Computed values

At the DFT (r2SCAN) level, the (110) surface plane of tetragonal intermetallic Ir3Co4Pt (#99) (9.3 Å thin film) shows a net spin moment of 1.3 μ_B/atom.
According to hybrid DFT (HSE06), cubic intermetallic Cr4Ru8Be3Sn (#221) has a net spin moment of 0.2 μ_B/atom.
According to DFT-PBEsol, monoclinic cesium potassium chromium telluride Cs2KCr3Te6 (#12) has a net spin moment of 0.8 μ_B/atom.
According to DFT-PBEsol, the (110) surface of TiCo2Si (Fm-3m) (6.0 Å film) has a net spin moment of 0.0 μ_B/atom.
At the PBEsol+SOC level, hexagonal Fe6BGe2 (#189) shows a net spin moment of 1.4 μ_B/atom.
According to TM, the (010) surface plane of orthorhombic iron nitride FeN2 (#58) (4.6 Å thin film) has a net spin moment of 0.4 μ_B/atom.
At the DFT-PBEsol level, the (001) surface of Fe2Pd8Al (C2/m) (11.6 Å film) shows a net spin moment of 0.7 μ_B/atom.
According to hybrid DFT (HSE06), tetragonal thallium manganese tin telluride Tl2MnSnTe4 (#121) (remark: not the ground state) has a net spin moment of 0.6 μ_B/atom.
According to DFT-PBEsol, tetragonal intermetallic CrMnRh6 (#123) has a net spin moment of 0.4 μ_B/atom.
According to r2SCAN+SOC, monoclinic intermetallic MnFePd4Al8 (#10) has a net spin moment of 0.3 μ_B/atom.
At the HSEsol level, a (110) film of Zr2TaFe (about 9 Å thick) (remark: doubtful) shows a net spin moment of 0.2 μ_B/atom.
At the DFT (LDA) level, Ir2NiO6 (P42/mnm) shows a net spin moment of 0.1 μ_B/atom.
At the DFT-PBEsol level, the (110) surface plane of tetragonal intermetallic FePt4 (#87) (4.3 Å thin film) shows a net spin moment of 0.9 μ_B/atom.
At the hybrid DFT (HSE06) level, rhombohedral magnesium lanthanum vanadium oxide MgLa2VO6 (#148) shows a net spin moment of 0.1 μ_B/atom.
At the hybrid DFT (HSE06) level, the (110) surface plane of cubic intermetallic HfCoNiGa (#216) (4.2 Å thin film) shows a net spin moment of 0.2 μ_B/atom.
At the DFT-PBEsol level, the (11-20) surface plane of hexagonal gadolinium copper germanide GdCuGe (#194) (4.2 Å thin film) shows a net spin moment of 2.3 μ_B/atom.